Computed values

BN (space group F-43m), Cu on B's site, charge -1, spin 1/2, about Cs symmetry, nucleus: B with 4 N at 1.51 to 1.59 Å, 2.58 Å from the atom with the most spin, mean of 2 alike, the lower in isotropic coupling's size of 2 such by r2SCAN on HSE06 geometries (remark: in a test radical the isotropic part was over 25% off the all-electron value) → isotropic hyperfine parameter a for ¹¹B -4.07 MHz, axial part b of the boron-11 hyperfine tensor (where A∥ = a + 2b) 0.95 MHz
MgO (magnesium oxide), defect pair of a substitutional Ti impurity at the Mg site and a substitutional B impurity at the Mg site, charge +1, spin 1, about C1 symmetry, nucleus: B with 3 O at 1.39 to 1.40 Å and 3 Mg at 2.40 to 2.46 Å, part of the defect, 3.13 Å from the atom with the most spin by r2SCAN on HSE06 geometries (remark: in a test radical the isotropic part was over 25% off the all-electron value) → isotropic hyperfine parameter a for ¹¹B 10.7 MHz, axial part b of the boron-11 hyperfine tensor (where A∥ = a + 2b) 0.84 MHz
4H-SiC (space group P63mc), As on Si's site next to B on C's site, 4H polytype, charge +1, spin 1/2, on the quasi-cubic site of C and the quasi-cubic site of Si, about C1 symmetry, nucleus: B with 3 Si at 1.93 to 2.00 Å and 1 As at 1.94 Å, part of the defect and with the most spin by HSE06 (remark: probably depends on the cell's size; in a test radical the isotropic part was over 25% off the all-electron value) → isotropic hyperfine parameter a for ¹¹B 9.72 MHz, axial part b of the boron-11 hyperfine tensor (where A∥ = a + 2b) 21.4 MHz